Formula	Case	Theory	Remark	In 1s XPS binding energy shift (initial-state approximation) referenced to the mean of all In sites in the defect-free film [eV]	ΔE_B(In 1s, initial state) with respect to the same site in the defect-free cell [eV]
amorphous In-Ga-Zn oxide (In:Ga:Zn = 2:1:2)	In atom (bonded to 5 O; 3.82 Å from the defect) at interstitial H (charge -1; as a hydroxyl; nearest metals In at 2.6 Å, In at 2.6 Å, Zn at 2.7 Å, Zn at 2.8 Å and Zn at 3.0 Å)	r2SCAN	not checked against measurements; a learned potential made the glass; it may ionize in a larger cell; metals trap two of the electrons, and in HSE06 such forms are almost never as stable as charge +1; includes a lasting rearrangement of the glass; without the cell's charged background, about 0.2 eV higher per unit of positive charge; with the core hole its sign may differ	-0.03	-0.02